Computed values

purple plague (gold dialuminide) in Fm-3m, No. 225, (111)-plane biaxial strain: -1.5% by SCAN -> DOS within ~0.2 eV of E_F 0.286 states/eV per atom, average electron speed at the Fermi level 11.21 10⁵ m/s, strain energy E_s 5.670 meV atom⁻¹, average in-plane normal stress (+ tensile, − compressive) -3.281 GPa
VAuGa in P-62m by MACE-MPA-0 (machine-learned potential) (remark: not the ground state; doubtful: it relaxed to a cell whose proportions differ from the given one's by over 8%) -> K_0 116 GPa